Simulation summary

Compound & System & Method & Remark & Biaxial strain sensitivity of the activation energy for migration, (001) plane, tension positive [meV/%] & Minimum strain derivative of the migration barrier over orientations, uniaxial stress along [100] (tensile strain positive) [meV/%] & Upper limit over orientations of the slope of hopping barrier versus tensile strain, uniaxial loading along [100] [meV/%] \\
\hline
rhombohedral LaAlO3 & Ru diffusing interstitially, path: the lowest for long-range travel, charge +1 & PBEsol & rough, as the host's stress is far from linear; a rival form or path lies close; the supercell may bias an open shell's anisotropy; an unconfirmed saddle; depends on the cell's size; not checked against measurements & 63 & -95 & 176 \\